Simulation summary

According to PBEsol, a (110)-oriented PdCoAs6 surface (C2/m, #12) (slab thickness = 8.9 Å) has a mean distance to the nearest neighbour of 2.325 Å, a distance between the film's outermost nuclei of 7.909 Å and a shortest distance between two atoms of 2.183 Å.